Computed values

decomposition of surface-bound Ta(CH₃)₂ to surface-bound Ta(CH₃) and CH₃ on silicon-terminated TaSi₂(101̄2) by rev-vdW-DF2 (remark: this method missed its lab check) => activation energy from the adsorbed reactant 0.23 eV
HfAl [Cmcm], off-center Cl on the Al site by PBEsol + defect scattering theory (remark: not checked against measurements) => average residual resistivity per at.% over crystal directions, dilute limit 26.1 μΩ cm per at.%
amorphous TiO₂ film surface with an areal OH density of 4.1/nm², reaction O-H* + Hf(NMe2)4 → O-Hf(NMe2)3* + HNMe2 (Hf(NMe2)4 = tetrakis(dimethylamido)hafnium) at a full inhibitor layer of butanethiol (bound by BuSH + OH* → C4H9S* + H2O; 2.7 per nm²), surface cell area 1.46 nm² by r2SCAN+rVV10 (remark: not checked against measurements; a surface atom is drawn up, over an unknown barrier; one patch of a glass that a learned potential made) => reaction energy before product desorption, relative to the separated reactants -1.96 eV, net reaction energy with reactants and products at infinite separation -1.05 eV
elementary step MoO₂(NH)* → MoO₂N* + H* on β-Mo₂N(001) (Mo/N termination) by optB88-vdW//rev-vdW-DF2 (remark: this method puts whole depositions too far uphill) => reaction energy with each species adsorbed separately 0.05 eV
pair of bare W(110) and, as its reference, amorphous SiO₂ with 4.1 OH/nm², initial uptake of tetrakis(ethylmethylamido)hafnium after the inhibitor aniline (100 Pa; a layer with a one-molecule gap in each cell wherever it stays), precursor pressure at the surface 10 Pa by transition-state theory on optB88-vdW//r2SCAN+rVV10 (no better than guessing on published processes) (remark: r2SCAN+rVV10 missed its lab check on sticking probabilities; first steps on ideal surfaces, not a film's selectivity; one patch of a glass that a learned potential made; the slab has a lower form; this approach missed its lab check on selectivity; uptake on SiO2 may be too high; uptake on W(110) may be too high) => log10(R_W(110)/R_SiO₂) for uptake at 150 °C 0.0, log10(R_W(110)/R_SiO₂) for uptake at 250 °C 0.0, log10(R_W(110)/R_SiO₂) for uptake at 350 °C -0.3
one Pd atom on a free-standing octahedral (1T) HfSe₂ monolayer missing one Se atom from its upper face, adsorption minimum, atom coming from beneath the sheet by r2SCAN+rVV10 => Bader charge on the Pd atom -0.56 e, site-projected moment of Pd (Hirshfeld scheme) 0.00 Bohr magnetons, M_tot 0 Bohr magnetons, distance of closest approach between Pd and Se atoms 2.46 Å, distance of closest approach between Pd and Hf atoms 2.68 Å
β-Si3N4(10-10) with 4.5 NH2 and 4.5 NH per nm², reaction NH2* + H2S → SH* + NH3 (surface group's replacement), 1.32 nm² cell by transition-state theory on ωB97M-V//r2SCAN+rVV10 (remark: not checked against measurements) => log10 of the rate constant in s⁻¹ from an intermediate at 300 °C 3.7, log10 of the rate constant in s⁻¹ from an intermediate at 400 °C 4.9
a-InGaZnO (In:Ga:Zn = 4:2:3), In atom (bonded to 5 O at 2.02 to 2.20 Å), quenched, defect-free, sample ID 1 by r2SCAN with semicore states (remark: such values missed their lab check, which had only other elements; a learned potential made the glass) => ¹¹⁵In nuclear quadrupole coupling constant (C_Q) -174 MHz
surface reaction SiH₂CH₃(ad) → CH₃(ad) + SiH₂(ad) on Si-terminated MoSi₂(101̄1) (hexagonal phase) by RPBE//rev-vdW-DF2 (remark: not checked against measurements) => reaction energy with each species adsorbed separately -0.12 eV
Gd-substituted polar orthorhombic HfO₂ with Gd on 6.25% of cation sites and 1.56% of the O sites vacant to compensate it, single-domain (111) epitaxial film at -2% in-plane biaxial strain, single Hf₃₀Gd₂O₆₃ SQS, 1 ∥ long axis, 3 ∥ polarization defined relative to the fluorite phase by LDA (remark: not checked against measurements) => d33,f (clamped film, out-of-plane) -2.79 pm/V
Σ3 (111)[1-10] symmetric tilt grain boundary in rock-salt TaC by r²SCAN (remark: not checked against measurements) => W_sep (to plain, relaxed crystal faces) 8.28 J/m2, bulk work of separation W_sep for the same planes as the GB 8.50 J/m2
Os/Os(0001), single adatom at an A-type step by PBEsol => step attachment energy at the ascending step edge, relative to the terrace (negative if bound to the step) -1.635 eV